Calculated properties

When an O atom (bonded to 3 Ga; 3.12 Å from the defect) at an O vacancy (charge 0; the missing O was bonded to 3 Ga and 1 Zn; nearest metals Ga at 1.6 Å, Ga at 1.8 Å, Ga at 2.1 Å, Zn at 2.7 Å and Ga at 3.5 Å) in a-Ga-Zn-O (cation ratio Ga:Zn = 5:1) is calculated with LAK on r2SCAN geometries (remark: such values missed their lab check; a learned potential made the glass), the ¹⁷O NMR quadrupolar coupling parameter C_Q is 5.00 MHz. We ran r2SCAN meta-GGA on O on F's site next to interstitial F in CaF2 in Fm-3m (charge 0, atom: O with 1 F at 1.48 Å and 4 Ca at 2.38 to 2.67 Å, part of the defect) (remark: the ground state's spin is unsure) and found that its ground-state partial charge on oxygen from Bader analysis is -0.54 e. When Hf0.75Zr0.25O2 in the tetragonal P42/nmc phase with 3.12% germanium substitution on the cation sublattice (stress-free, one quasi-random Hf23Zr8GeO64 cell) is calculated with r2SCAN+rVV10 (remark: not checked against measurements), the direction-averaged optical permittivity is 4.83. When HCN(ads) → CN(ads) + H(ads) on Al-terminated D023-ZrAl3(110) is calculated with harmonic transition-state theory on r2SCAN+rVV10//rev-vdW-DF2 (remark: the same calculation in rev-vdW-DF2 missed its lab check on barriers), the log10 k_fwd (s⁻¹) at 200 °C is 2.5, the log10 k_fwd (s⁻¹) at 300 °C is 4.4, the log10 k_fwd (s⁻¹) at 400 °C is 5.8, the log10 of the reverse rate constant in s⁻¹ at 300 °C, per site at unit coverages is 4.6 and the log₁₀ of the surface reaction probability per collision from the gas phase at 300 °C is 0.0. We ran r2SCAN+rVV10 on rescaled rev-vdW-DF2 geometries on one Sc atom filling a single Al vacancy 4.1 Å beneath the Al/Co-terminated (110) facet of CoAl (remark: the same calculation in rev-vdW-DF2 missed its lab check on pure metals; the slab may have a lower magnetic state) and found that its substitution energy of Sc for Al relative to bulk Sc and bulk Al is 0.93 eV. When the reaction H2O(g) → OH* + H* (dissociative adsorption; OH goes to the Ga atom and H to the As atom) at the two atoms of one dimer (bare Ga and bare As) on clean GaAs(001)-c(4×4)α surface (the dimer is the middle one of its block, 1.28 nm² cell) is calculated with transition-state theory on rev-vdW-DF2//r2SCAN+rVV10 (remark: r2SCAN+rVV10 missed its lab check on barriers), the log10 of the number of barrier crossings per second per free site from the gas at 1 Torr, 400 °C is -2.7, the log10 of the number of barrier crossings per second per free site from the gas at 1 Torr, 550 °C is -1.7, the log10 of the number of barrier crossings per second per free site from the gas at 1 Torr, 700 °C is -1.0, the log10 of the rate coefficient in s⁻¹ for crossing the barrier out of the adsorbed state at 400 °C is 3.4, the log10 of the rate coefficient in s⁻¹ for crossing the barrier out of the adsorbed state at 550 °C is 5.0 and the log10 of the rate coefficient in s⁻¹ for crossing the barrier out of the adsorbed state at 700 °C is 6.0. We ran transition-state theory on HSE06-D3(BJ)//r2SCAN+rVV10 with a ωB97M-V cluster correction on the etch step (*NH)SiF(CH3)2 + HF(g) → *NH2 + SiF2(CH3)2(g) (HF breaking the last Si-N back bond) on α-cristobalite SiO2(101) with 4.9 single silanols per nm² (1.63 nm² cell) (remark: r2SCAN+rVV10 missed its lab check on barriers) and found that its decadic logarithm of the barrier-crossing frequency per vacant site in s⁻¹ from the gas at 1 Torr and 25 °C is -2.3, its decadic logarithm of the barrier-crossing frequency per vacant site in s⁻¹ from the gas at 1 Torr and 250 °C is -0.1, its decadic logarithm of the barrier-crossing frequency per vacant site in s⁻¹ from the gas at 1 Torr and 600 °C is 1.1, its common logarithm of the rate coefficient in s⁻¹ for crossing the barrier from the adsorbed state at 25 °C is 2.6, its common logarithm of the rate coefficient in s⁻¹ for crossing the barrier from the adsorbed state at 250 °C is 6.7 and its common logarithm of the rate coefficient in s⁻¹ for crossing the barrier from the adsorbed state at 600 °C is 8.8. When an O atom (bonded to 1 In and 2 Zn; to 1 In and 3 Zn without the defect; 3.02 Å from the defect) at interstitial H (charge +1; as a hydroxyl; nearest metals Zn at 2.4 Å, Zn at 2.4 Å, Zn at 2.5 Å, Zn at 2.7 Å and In at 2.7 Å) in amorphous phase of In-Ga-Zn-O with 1:1:4 cation stoichiometry is calculated with LAK on r2SCAN geometries (remark: such values missed their lab check; a learned potential made the glass; the sign means little, as η is near 1), the ¹⁷O NMR quadrupolar coupling parameter C_Q is 2.61 MHz.